First-principles data

Calculations on the formation of N* and Si* from SiN* on a NiSi(111) slab whose termination exposes both Ni and Si atoms with RPBE//rev-vdW-DF2 yield an activation energy (Ea) relative to the adsorbed reactant state of 0.76 eV. Calculations on an I atom (in HfI3; bonded to Hf, and to Ir of the surface; one of 2 alike) of reacted HfI4 (split into HfI3 (on Ir and O) and I (on Ir)) on Ir(111) surface with a 1/4 ML (2×2) oxygen overlayer in fcc hollow sites (coverage 0.98 per nm²) with r2SCAN+rVV10 (remark: other products may be lower) yield an I-Hf bond distance of 2.99 Å, an I–Ir(surf) bond length of 2.67 Å and a vertical position with respect to the top non-H surface atom prior to adsorption of 1.5 Å. Calculations on N on O's site in amorphous In-Ga-Zn oxide (In:Ga:Zn = 2:2:1) (at an O site originally bonded to Ga at 1.93 Å, In at 2.09 Å, Zn at 2.15 Å, In at 2.15 Å, Fermi level at the conduction band minimum, against ½N2 and ½O2) with DFT-r2SCAN (remark: a learned potential made the glass; not checked against measurements, and a related check on crystals missed; a single hole may be bound too weakly; one site in one model) yield a defect formation energy, q = 0 of 4.87 eV. Calculations on a dangling bond on an N atom bonded to three Ga, near SiO2/polar-Al0.25Ga0.75N interfaces (1.1 Å into the Al0.25Ga0.75N from interface 2, the N face, (000-1), of Al0.25Ga0.75N against SiO2, Fermi level at the VBM of Al0.25Ga0.75N, against H2 molecules) with HISS (remark: one site in one model; the defect moves or rebonds away from this site; not converged with the cell's size; not checked against measurements) yield a formation energy of the charge state +1 defect from the hydrogen-passivated site of 0.51 eV. With DFT-r2SCAN, we obtain for an O atom (bonded to 4 In; 3.52 Å from the defect) at interstitial H (charge +1; as a hydroxyl; nearest metals In at 2.7 Å, In at 2.7 Å, In at 2.8 Å, In at 3.1 Å and In at 3.3 Å) in amorphous In2O3 (remark: not checked against measurements; a learned potential made the glass; includes a lasting rearrangement of the glass; without the cell's charged background, about 0.2 eV higher per unit of positive charge; with the core hole its sign may differ) a ΔEB(O 1s, initial state) with respect to the pristine-film O average of 0.64 eV and an initial-state O 1s core-level shift (CLS) from the same atom's binding energy in the pristine structure of -0.07 eV. With scalar-relativistic r2SCAN, we obtain for a single gas-phase pair of neutral Br and La atoms (lowest electronic state found, the interaction energy over the bare nuclei's repulsion) (remark: not checked against measurements) a Coulomb screening factor for atoms 0.3 Å apart of 0.119, a Coulomb screening factor for atoms 0.35 Å apart of 0.0943, a Coulomb screening factor for atoms 0.4 Å apart of 0.0737, a Coulomb screening factor for atoms 0.45 Å apart of 0.0587, a Coulomb screening factor for atoms 0.5 Å apart of 0.0479 and a Coulomb screening factor for atoms 0.6 Å apart of 0.0332. Calculations on Mg and Ta co-doped wurtzite AlN (16.7% and 8.33% of cation sites, respectively) ((0001) film at +1% biaxial strain, one quasi-random Al36Mg8Ta4N48 cell, uniform polarization reversal through the layered hexagonal structure) with DFT (LDA) (remark: the same calculation in r2SCAN+rVV10 missed its lab check; real films switch at far lower fields) yield an ideal coercive field from the steepest point of the switching energy profile, forward of 22.2 MV/cm and an intrinsic coercive field from the maximum slope of the switching path, backward of 20.6 MV/cm. Calculations on the reaction B2* → 2 B* on Ru(10-15) with harmonic transition-state theory on rev-vdW-DF2 (remark: this method missed its lab check on barriers) yield a base-10 logarithm of the forward reaction rate constant in s⁻¹ at 200 °C of 8.3, a base-10 logarithm of the forward reaction rate constant in s⁻¹ at 300 °C of 9.2, a base-10 logarithm of the forward reaction rate constant in s⁻¹ at 400 °C of 9.8 and a lg(k_rev/s⁻¹) at 300 °C, site-normalised, unit coverages of 1.7. With TASK on r2SCAN geometries, we obtain for InAs (F-43m) with Se on 6.25% of the As sites (1.1×10²¹ cm⁻³) (periodic array of neutral dopants, at the undoped r2SCAN+rVV10 lattice, no spin-orbit coupling) (remark: not checked against measurements) an EF − EC (rigid-band approximation, undoped host at the same electron concentration) of 1.391 eV and a N(EF) of the undoped host with rigid bands filled to the same electron concentration of 5.5e+21 per eV per cm³. Calculations on Co(CO)_ads → Co_ads + CO_ads on Co/Si-terminated CoSi(100) with r2SCAN+rVV10//rev-vdW-DF2 (remark: this method puts whole depositions too far uphill; the energy of spin polarization is rev-vdW-DF2's; the slab's lower magnetic state isn't used) yield a reaction energy relative to isolated adsorbed species, without coadsorbate interactions of 0.12 eV. Calculations on the reaction Si2H6 → SiH2(SiH3)* + H* (opening one of the surface's Si-Si bonds) on H-terminated Si(100)-(2×1), one H per surface dimer atom (1.18 nm² cell, gas at 10 Pa) with transition-state theory on rev-vdW-DF2//r2SCAN+rVV10 (remark: this method missed its lab check on sticking probabilities; with estimated vibrations) yield a log₁₀ of the net reaction rate per surface site (s⁻¹) at 150 °C, side reactions ignored of -20.6, a log₁₀ of the net reaction rate per surface site (s⁻¹) at 250 °C, side reactions ignored of -16.4, a log₁₀ of the net reaction rate per surface site (s⁻¹) at 350 °C, side reactions ignored of -13.5 and a log₁₀ of the net reaction rate per surface site (s⁻¹) at 450 °C, side reactions ignored of -11.4. With DFT-r2SCAN, we obtain for a nearest-neighbor P_Ge–Vac_Ge pair in Ge (at the measured lattice, charge -1, atom: P with 3 Ge at 2.38 Å, part of the defect) (remark: the ground state's spin is unsure) a ground-state partial charge on phosphorus from Bader analysis of -0.53 e.